compound  system  method  remark  core-level O 1s binding-energy shift (relative to its element's mean in the defect-free film) [eV]
low-density a-InGaZnO4 (ρ = 4.75 g/cm³)  O atom (of a hydroxyl; neighbours Zn at 2.02 Å (which has 4 O), Zn at 2.16 Å (5 O), In at 2.31 Å (3 O); H at 0.966 Å; 0.97 Å from the defect) at interstitial H (charge -1; as a hydroxyl; nearest metals Zn at 2.6 Å, Zn at 2.6 Å, In at 2.7 Å, Ga at 2.8 Å and Ga at 3.1 Å)  HSE06 ΔSCF on r2SCAN geometries  a learned potential made the glass; metals trap two of the electrons, and in HSE06 such forms are almost never as stable as charge +1; without the cell's charged background, about 0.2 eV higher per unit of positive charge  1.09